1. 4H-SiC, N–Si complex (N_C–Si_C), 4H polytype, charge 0, spin 1/2, on the hexagonal site of C and the quasi-cubic site of C, about Cs symmetry, nucleus: C with 4 Si at 1.87 to 1.91 Å, 3.53 Å from the atom with the most spin, mean of 2 alike: DD-PBE0 on HSE06 geometries (remark: this charge is never the stable one) A_iso(¹³C) 20.2 MHz, dipolar ¹³C hyperfine coupling constant T (A∥ = a_iso + 2T) 0.22 MHz, Voronoi atomic spin population ρ 0.004 electrons